{"compound": "Heusler HfCo2Al", "method": "PBEsol", "density of states within about 0.4 eV of the Fermi level [states/eV per atom]": 0.546, "spin polarisation near the Fermi level [%]": 32.44, "largest spin moment on one atom [μB]": 0.561}
{"compound": "MnAu12Ag3", "space_group": "P4/mmm", "system": "Zn-on-Ag substitution (site 1 of 2), 1 out of 6", "method": "r²SCAN", "density of states within about 0.4 eV of the Fermi level [states/eV per atom]": 0.290, "spin polarisation near the Fermi level [%]": -6.97, "net spin moment of the cell [μB]": 9.254, "largest spin moment on one atom [μB]": 4.466}
{"compound": "Sc5Ti3N8", "space_group": "R-3m", "method": "r²SCAN", "density of states within about 0.4 eV of the Fermi level [states/eV per atom]": 0.257}
{"compound": "Pt2Si3", "space_group": "P63/mmc", "system": "Bi-on-Si substitution (6-fold site), 4.17% Bi-doped", "method": "r²SCAN+SOC", "density of states within about 0.4 eV of the Fermi level [states/eV per atom]": 0.290}
{"compound": "Sc4Zn3Al", "space_group": "R-3m", "system": "neutral Sc on the Zn site (site 1 of 2), calculated in a cell of 32 atoms", "method": "HSE06", "density of states within about 0.4 eV of the Fermi level [states/eV per atom]": 0.591}
{"compound": "C15 YbIr2", "system": "neutral interstitial N atom, calculated in a cell of 24 atoms", "method": "PBEsol", "density of states within about 0.4 eV of the Fermi level [states/eV per atom]": 0.751}
{"compound": "L12 TaRh3", "system": "Na-on-Ta substitution, 1 out of 8", "method": "rMS-RPBEl", "density of states within about 0.4 eV of the Fermi level [states/eV per atom]": 0.641}
{"compound": "Pt9Zn2Sn", "space_group": "P4/mmm", "method": "HSE06", "density of states within about 0.4 eV of the Fermi level [states/eV per atom]": 0.541}
{"compound": "La2Pd3TiGe4", "space_group": "C222", "system": "Pt-on-Pd substitution (5-fold site), 1 out of 9", "method": "optB88-vdW", "density of states within about 0.4 eV of the Fermi level [states/eV per atom]": 0.514}
{"compound": "Y3ZnAl2", "space_group": "P4/mmm", "system": "Ga-on-Al substitution, 1 out of 8", "method": "WC", "density of states within about 0.4 eV of the Fermi level [states/eV per atom]": 0.605}
{"compound": "Rh3Co7", "space_group": "Cm", "system": "Ru-on-Rh substitution (next to 10 Co and 2 Rh), 1 out of 9", "method": "r²SCAN", "density of states within about 0.4 eV of the Fermi level [states/eV per atom]": 0.861, "spin polarisation near the Fermi level [%]": -52.88, "net spin moment of the cell [μB]": 46.24, "largest spin moment on one atom [μB]": 2.062}
{"compound": "Y2RuCoSi2", "space_group": "P-4m2", "method": "MVS", "density of states within about 0.4 eV of the Fermi level [states/eV per atom]": 0.555}
{"compound": "Hf4RhCu", "space_group": "P4/mmm", "system": "neutral Hf vacancy defect (next to 4 Cu and 9 Hf), calculated in a cell of 24 atoms", "method": "r²SCAN", "density of states within about 0.4 eV of the Fermi level [states/eV per atom]": 0.828}
{"compound": "WMo2VTe8", "space_group": "Pmm2", "system": "neutral Te vacancy defect (site 3 of 4), calculated in a cell of 24 atoms", "method": "vdW-DF-cx", "remark": "doubtful: the cell, or its vacuum, may be too small for this result", "density of states within about 0.4 eV of the Fermi level [states/eV per atom]": 0.369, "spin polarisation near the Fermi level [%]": 4.22, "net spin moment of the cell [μB]": 1.201, "largest spin moment on one atom [μB]": 1.292}
{"compound": "TiNiGe", "space_group": "P31m", "method": "M11-L", "density of states within about 0.4 eV of the Fermi level [states/eV per atom]": 0.659}
{"compound": "CaCu6As2", "space_group": "P4/mmm", "system": "neutral As on the Cu site (12-fold site), calculated in a cell of 36 atoms", "method": "HSEsol", "density of states within about 0.4 eV of the Fermi level [states/eV per atom]": 0.214}